Simulation summary

p(2×2)-O/Ir(111) (0.25 ML, fcc hollow), surface Ir atom (bonded to O and 9 Ir, and to C of the adsorbate; 1.1 Å below the adsorbate-free surface's top heavy atom; one of 2 alike) beside intact adsorbed CH2, 0.98 nm⁻² coverage by r²SCAN ΔSCF on r²SCAN+rVV10 geometries (remark: partly dissociated, with a bond stretched by over 18%; at best metastable, as a reacted form is lower) → binding energy of the Ir 4f7/2 photoemission line (zero at the Fermi level, calibrated using one measured line) 60.99 eV, Ir 4f7/2 core-level shift with respect to the substrate line 0.18 eV, Ir 4f7/2 initial-state shift vs. the substrate line 0.05 eV, final-state contribution to the Ir 4f7/2 core-level shift relative to the substrate peak 0.13 eV